Computed values

We ran r2SCAN on the (1 1 0) facet of rock-salt lead selenide (8.6 Å film) and found that its mean nearest-neighbour distance is 2.861 Å, its slab thickness d between the centres of the outermost atoms is 6.483 Å and its minimum distance between any two atoms is 2.856 Å.
We ran PBE+D3(BJ) on a nanosheet of Ga6SSe5 (remark: doubtful) and found that its EA is 3.62 eV.